DFT results

We ran G0W0 from PBEsol on sodium tin selenide (NaSn4Se8) [No. 166] (start: PBEsol) and found that its quasiparticle renormalization factor Z at E_F from G₀W₀ on top of PBEsol is 0.641, its band narrowing at E_F from PBEsol to G0W0 is -6 % and its G0W0 occupied bandwidth (PBEsol starting point) is 5.78 eV.